Compound & System & Functional & Remark & Result \\
\hline
an O vacancy near the interface of amorphous SiO2 on amorphous InGaZnO4 & 2.2 Å into the amorphous InGaZnO4 from interface 1 & hybrid DFT (HSE06) & one site in one model; a metastable level; the glass itself may hold the carrier; this method missed its lab check & +1/0 CTL referenced to the VBM of amorphous InGaZnO$_4$ 1.87 eV \\
an O vacancy near the interface of amorphous Al2O3 on amorphous InGaZnO4 & 1.2 Å into the amorphous Al2O3 from interface 1, at a site bonded to 2 Al + 1 Ga & TASK & one site in one model; includes a wider rearrangement of the stack; not converged with the cell's size; a lower structure may be missing; the same calculation in HSE06 missed its lab check & +2/0 CTL referenced to the VBM of amorphous InGaZnO$_4$ 2.36 eV \\
near-interfacial H_i defect in an a-HfO$_2$/a-InGaZnO$_4$ stack & host a-InGaZnO$_4$, depth from interface 2: 1.0 Å, bonded neighbors: 1 O at q = +1, 1 Hf and 2 Zn at q = -1 & DFT (r2SCAN) & one site in one model; one charge is only metastable; the same calculation in HSE06 missed its lab check & +1/-1 CTL referenced to the VBM of amorphous InGaZnO$_4$ 3.15 eV \\